Calculated properties

HSEsol predicts that As2CeK3S8 [P2_1/c] (at the lattice parameters of K3CeP2S8) has a net spin moment of 0.1 Bohr magnetons per atom. PBEsol predicts that AgINi2O6 [R3] (remark: not the ground state; doubtful: the run may have ended in a false, metastable or unconverged electronic or spin state) has a net spin moment of 0.4 Bohr magnetons per atom. PBEsol+SOC gives Cr5Ru3 [Cmmm] a net spin moment of 0.0 Bohr magnetons per atom. AM05 gives CuGeF4 [C2/c] a net spin moment of 0.2 Bohr magnetons per atom.